PtIr₃Ge₄ (Pm)
functional: DFT-HSE06
average DOS within approximately ±0.4 eV of the Fermi level: 0.279 states/eV per atom

Rh₂AsBi (P2₁/c), neutral Bi monovacancy, 32-site supercell
functional: DFT-r2SCAN
average DOS within approximately ±0.4 eV of the Fermi level: 0.521 states/eV per atom

Sn₃NiSr (I4mm), Zr dopant on a Sr site, 1-in-5 replacement
functional: DFT-r2SCAN
average DOS within approximately ±0.4 eV of the Fermi level: 0.383 states/eV per atom

TaHf₂Se₆ (R3̄)
functional: HSE06+D3(BJ)
average DOS within approximately ±0.4 eV of the Fermi level: 0.318 states/eV per atom